When the reaction SiH4 → SiH3* + H* on amorphous Al₂O₃ with 7.2 OH/nm² (1.11 nm² of surface per supercell) is calculated with r2SCAN+rVV10 (remark: this method missed its lab check on barriers; one patch of a glass that a learned potential made; the slab has a lower form), the transition-state energy relative to the separated reactants is 0.50 eV.

We ran rev-vdW-DF2//r2SCAN+rVV10 on the reaction N-H* + HfI4 → N-HfI3* + HI on β-Si3N4(0001) with 6.0 OH and 6.0 NH per nm² (1.50 nm² cell) (remark: r2SCAN+rVV10 missed its lab check on barriers; other bonds change too; the saddle may be that of another motion; the slab has a lower form) and found that its transition-state energy relative to the separated reactants is 0.93 eV.

We ran r2SCAN+rVV10 on the reaction Hf(MeCp)2Me(OMe) → C14H19HfO* + H* (by C-H scission; Hf(MeCp)2Me(OMe) = methoxo(methyl)bis(methylcyclopentadienyl)hafnium) at a full inhibitor layer of trimethoxy(propyl)silane (bound by Si(nPr)(OMe)3 → SiC6H15O3* + ½ H2; 1.9 per nm²) on clean Ru(0001) surface (1.57 nm² of surface per supercell) (remark: not checked against measurements) and found that its transition-state energy relative to the separated reactants is 1.36 eV, its activation barrier from the adsorbed state is 2.17 eV and its change in transition-state energy due to the inhibitor (inhibited − uninhibited, most favorable site on each) is 3.69 eV.

We ran optB88-vdW//r2SCAN+rVV10 on the reaction Mo(PhEt)2 → C16H19Mo* + H* (by C-H scission; Mo(PhEt)2 = bis(ethylbenzene)molybdenum) at a full inhibitor layer of ethanol (bound by EtOH → C2H5O* + ½ H2; 5.9 per nm²), less one molecule per cell, on clean Mo(110) surface (1.54 nm² of surface per supercell) (remark: not checked against measurements; an unconfirmed saddle; the inhibitors move aside, over an unknown barrier; the reference layer relaxed to a lower form) and found that its transition-state energy relative to the separated reactants is 0.34 eV, its activation barrier from the adsorbed state is 1.27 eV and its change in transition-state energy due to the inhibitor (inhibited − uninhibited, most favorable site on each) is 3.20 eV.

When the reaction O-[C5H13O2Si]* + Hf(NMe2)4 → O-Hf(NMe2)3* + [C5H13O2Si]NMe2 (Hf(NMe2)4 = tetrakis(dimethylamido)hafnium) at a full inhibitor layer of trimethoxy(propyl)silane (bound by Si(nPr)(OMe)3 + H* → SiC5H13O2* + CH4O; 2.8 per nm²) on amorphous SiO₂ with 4.1 OH/nm² (1.45 nm² of surface per supercell) is calculated with ωB97M-V//r2SCAN+rVV10 (remark: not checked against measurements; one patch of a glass that a learned potential made; the slab has a lower form), the transition-state energy relative to the separated reactants is 1.53 eV, the activation barrier from the adsorbed state is 2.29 eV, the reaction energy with the products still adsorbed, referenced to the separated reactants is 0.39 eV and the overall reaction energy, separated reactants to separated products is 0.06 eV.

We ran optB88-vdW//r2SCAN+rVV10 on the reaction [C5H7O2]* + Mo(cht)(CO)3 → [C5H7O2]Mo(cht)(CO)2* + CO (Mo(cht)(CO)3 = tricarbonyl(cycloheptatriene)molybdenum) at a full inhibitor layer of acetylacetone (enol) (bound by Hacac → C5H7O2* + ½ H2; 2.7 per nm²) on clean W(110) surface (1.48 nm² of surface per supercell) (remark: not checked against measurements; a spectator ligand has slipped on or left its metal; from a constrained structure, not a true saddle) and found that its transition-state energy relative to the separated reactants is 1.90 eV and its activation barrier from the adsorbed state is 2.66 eV.

We ran r2SCAN+rVV10 on the reaction O-[C3H9Si]* + HfCp2Me2 → O-Hf(C5H5)2Me* + [C3H9Si]Me (HfCp2Me2 = bis(cyclopentadienyl)dimethylhafnium) at a full inhibitor layer of (dimethylamino)trimethylsilane (bound by SiMe3(NMe2) + H* → SiC3H9* + C2H7N; 2.5 per nm²), less one molecule per cell, on amorphous HfO2 with 6.7 OH per nm² (1.19 nm² cell) (remark: not checked against measurements; a higher saddle may lie on the way; an unconfirmed saddle; one patch of a glass that a learned potential made) and found that its transition-state energy relative to the separated reactants is 2.24 eV and its activation barrier from the adsorbed state is 3.29 eV.

We ran rev-vdW-DF2//r2SCAN+rVV10 on the reaction HfCl4 → HfCl3* + Cl* at a full inhibitor layer of butylphosphonic acid (bound by BuPO3H2 → PC4H10O3* + ½ H2; 5.6 per nm²) on clean TiN (100) facet (1.78 nm² of surface per supercell) (remark: not checked against measurements; from a constrained structure, not a true saddle) and found that its transition-state energy relative to the separated reactants is 7.56 eV and its change in transition-state energy due to the inhibitor (inhibited − uninhibited, most favorable site on each) is 9.22 eV.